DFT results

[DD-r2SCAN] monoclinic hafnium(IV) oxide (P2_1/c), carbon interstitial (C(i)), net spin 1 μB at charge -3 and 0 μB at charge -4, in a metastable form at charge -3 (remark: one charge is never the lowest (negative U); the same atoms are lower as another defect; an unsure charge correction; such values missed their lab check): reorganisation energy λ for q = -3, starting at the q = -4 equilibrium geometry = 1.25 eV, Huang–Rhys factor in charge state -3, starting from the geometry of charge state -4 = 45, effective phonon frequency ħΩ for charge state -3 in the -3/-4 configuration coordinate diagram = 23 meV, reorganisation energy λ for q = -4, starting at the q = -3 equilibrium geometry = 1.37 eV, Huang–Rhys factor in charge state -4, starting from the geometry of charge state -3 = 47, effective phonon frequency ħΩ for charge state -4 in the -3/-4 configuration coordinate diagram = 25 meV